Simulation summary

crystal	symmetry	theory	formation enthalpy [eV per atom]
monoclinic Cs3TaNb2O6F6	Pc	DFT (r2SCAN)	-3.16
rhombohedral Cu13Mg6Co4Sb3O26	R3	r2SCAN+U	-1.52